{"compound": "Sc2I2Cl", "space_group": "#12", "method": "HSE06", "computed minimum vertical gap between the valence and conduction bands [eV]": 1.37, "computed E_gap with SO coupling [eV]": 1.02, "computed smallest same-k valence-to-conduction gap with SOC [eV]": 1.36}
{"compound": "Sr3LaSb3", "space_group": "#9", "method": "HSE06", "computed minimum vertical gap between the valence and conduction bands [eV]": 1.25, "computed E_gap with SO coupling [eV]": 0.92, "computed smallest same-k valence-to-conduction gap with SOC [eV]": 1.05}
{"compound": "pyrochlore Ca2Ru2O7", "method": "HSE06", "computed minimum vertical gap between the valence and conduction bands [eV]": 0.85}
{"compound": "KCaMoF6", "space_group": "P-31c", "method": "HSE06", "computed minimum vertical gap between the valence and conduction bands [eV]": 4.57}